Computed values

1. Ti2HfNbC4 (P4mm): PBEsol+DMFT highest long-lived on-site d-electron moment in the paramagnetic (PM) phase 0.033 μB, instantaneous d-shell moment (maximum over sites) 1.643 μB, effective mass enhancement 1.045
2. Zn2Ni2La4BC (I4/mmm): PBEsol+DMFT highest long-lived on-site d-electron moment in the paramagnetic (PM) phase 0.061 μB, instantaneous d-shell moment (maximum over sites) 1.082 μB, effective mass enhancement 1.072
3. TiPtSi (F-43m), +0.5% biaxial strain in the (001) plane: PBEsol+DMFT highest long-lived on-site d-electron moment in the paramagnetic (PM) phase 0.000 μB, instantaneous d-shell moment (maximum over sites) 1.573 μB
4. Ag3V (Pm-3m), constrained to the VPd3 lattice: PBEsol+DMFT highest long-lived on-site d-electron moment in the paramagnetic (PM) phase 3.432 μB, instantaneous d-shell moment (maximum over sites) 3.588 μB
5. Co3RhFe2Ga2 (Fmmm): PBEsol+DMFT highest long-lived on-site d-electron moment in the paramagnetic (PM) phase 2.622 μB, instantaneous d-shell moment (maximum over sites) 2.815 μB
6. Y4MnFeZn2C2 (I4/mmm): PBEsol+DMFT highest long-lived on-site d-electron moment in the paramagnetic (PM) phase 1.095 μB, instantaneous d-shell moment (maximum over sites) 2.209 μB, effective mass enhancement 1.488
7. SbFeO3 (Pm): PBEsol+DMFT (remark: not the ground state) highest long-lived on-site d-electron moment in the paramagnetic (PM) phase 4.703 μB, instantaneous d-shell moment (maximum over sites) 4.731 μB
8. TiNb2SiC4 (P3m1): PBEsol+DMFT highest long-lived on-site d-electron moment in the paramagnetic (PM) phase 0.090 μB, instantaneous d-shell moment (maximum over sites) 1.634 μB, effective mass enhancement 1.077
9. Au6NbTa2 (R-3m): PBEsol+DMFT highest long-lived on-site d-electron moment in the paramagnetic (PM) phase 0.116 μB, instantaneous d-shell moment (maximum over sites) 1.760 μB, effective mass enhancement 1.044
10. V3W (P4/mmm): PBEsol+DMFT highest long-lived on-site d-electron moment in the paramagnetic (PM) phase 0.392 μB, instantaneous d-shell moment (maximum over sites) 1.919 μB, effective mass enhancement 1.284
11. CrTiWN3 (P3m1): PBEsol+DMFT highest long-lived on-site d-electron moment in the paramagnetic (PM) phase 0.778 μB, instantaneous d-shell moment (maximum over sites) 2.066 μB, effective mass enhancement 1.593
12. Nb2TaSi3C6 (P3m1): PBEsol+DMFT highest long-lived on-site d-electron moment in the paramagnetic (PM) phase 0.105 μB, instantaneous d-shell moment (maximum over sites) 1.625 μB, effective mass enhancement 1.044
13. NiCaSe2 (Cmcm): PBEsol+DMFT highest long-lived on-site d-electron moment in the paramagnetic (PM) phase 0.204 μB, instantaneous d-shell moment (maximum over sites) 0.967 μB, effective mass enhancement 1.541
14. BiTi3 (P63/mmc): PBEsol+DMFT highest long-lived on-site d-electron moment in the paramagnetic (PM) phase 0.398 μB, instantaneous d-shell moment (maximum over sites) 1.719 μB, effective mass enhancement 1.407
15. Mn5As (Cmmm), constrained to the Co5As lattice: PBEsol+DMFT highest long-lived on-site d-electron moment in the paramagnetic (PM) phase 2.095 μB, instantaneous d-shell moment (maximum over sites) 2.654 μB
16. SnCoF6 (R-3): PBEsol+DMFT highest long-lived on-site d-electron moment in the paramagnetic (PM) phase 2.927 μB, instantaneous d-shell moment (maximum over sites) 2.940 μB